crystal; space group; system; theory; result
ScAgIn₂; Fm-3m; -; DFT (LDA); "VRH shear modulus G 23.32 GPa; Young's modulus (Voigt–Reuss–Hill average) 64.04 GPa; single-crystal elastic constant C11 108.6 GPa; single-crystal elastic constant C12 71.87 GPa; single-crystal elastic constant C44 27.35 GPa; isotropic Poisson ratio (VRH) 0.373"
NbPd₂P₂; P-3m1; -; AM05; heat of formation -0.6 eV per atom
Ba2CuNiGe6; Amm2; at 8 GPa; DFT-PBEsol; N(E) within ~0.2 eV of EF 0.302 states/eV per atom
tetragonal SrC2; I4/mmm; -; HSE06+BSE; "Eb (lowest direct exciton) 0.758 eV; n at 589 nm including e–h interaction 2.021"